Within LDA, Li2Cu2TiS4 [I-42m] is found to have an electron effective mass of 1.47 electron masses.

Within HSE06, neutral V_Cl (site 3 of 3) in Hg2InAlCl4 [Cm, No. 8] (supercell of 32 atoms) is found to have a theoretical widest gap near the Fermi level of 1.000 eV and a theoretical gap between filled and empty levels of 0.000 eV.

EuBi2O4Cl [P4/mmm, No. 123] was studied in PBEsol+SOC, where its density of states within about 0.4 eV of the Fermi level equals 0.613 states/eV per atom, its largest spin moment on one atom equals 5.956 μB and its largest orbital moment on one atom, in size equals 0.901 μB.

Within r2SCAN, neutral V_Ge (next to 1 Si and 3 Sn) in SnGe3Si [P1, No. 1] (30-atom simulation cell, with respect to the elemental phases) is found to have a formation energy of 1.46 eV.

Within PBEsol, ScFeIrRh [F-43m, No. 216] is found to have a density of states within about 0.4 eV of the Fermi level of 0.850 states/eV per atom, a spin polarisation near the Fermi level of -57.62 % and a largest spin moment on one atom of 3.192 μB.

Within PBEsol, Sc8CS4 [R-3m] is found to have a density of states within about 0.4 eV of the Fermi level of 0.546 states/eV per atom, a shear modulus (Hill average) of 54.41 GPa, a Young's modulus (Hill average) of 135.5 GPa, an elastic constant C11 of 154.7 GPa, an elastic constant C12 of 54.62 GPa and an elastic constant C13 of 53.59 GPa.

AsNbO4 [P-1] was studied in r2SCAN+D3(BJ), where its hole mass (harmonic mean over directions) equals 1.695 m_e.

MgNi4Sb [F-43m, No. 216] was studied in r2SCAN, where its lattice constant a equals 6.806 Å.

Within LDA, a neutral As vacancy (site 1 of 3) in In3Al2As5 [C2/m] (30-atom cell, from the pure elements) (remark: doubtful: it includes the strain energy of another functional's geometry) is found to have a formation energy of 0.25 eV.

Within HSE06, neutral La_i in BaLaSb [I4/mmm, No. 139] (supercell of 30 atoms) is found to have a density of states within about 0.4 eV of the Fermi level of 0.838 states/eV per atom.

Neutral V_C (site 3 of 5) in TaNbC2 [P-1, No. 2] (supercell of 32 atoms) was studied in r2SCAN, where its mean outward shift of the defect site's first shell of neighbours equals 0.052 Å and its largest shift of a host atom equals 0.059 Å.

Within r2SCAN, a 2D sheet of CrSeI [P21/m, No. 11] (2-layer) (remark: doubtful) is found to have an electron effective mass of 0.47 electron masses.

Within HSE06, YCu2O4 [I41/a] is found to have a largest spin moment on one atom of 0.459 μB.

S_Se (5-fold site) in La4MnOSe6 [P63mc, No. 186] (sublattice concentration 1/12) was studied in r2SCAN, where its net spin moment of the cell equals 10 μB and its largest spin moment on one atom equals 4.392 μB.

Ca substituting for Nb (4-fold site) in Ba2Nb5O9 [P4/mmm] (1 in 10) was studied in PBEsol+DMFT, where its largest lasting moment of a d shell in the paramagnet equals 0.221 μB and its largest instantaneous moment of a d shell equals 1.576 μB.

Within PBEsol, Cd2HgC3N6 [C2/m, No. 12] is found to have a volume of 13.4 Å³ per atom.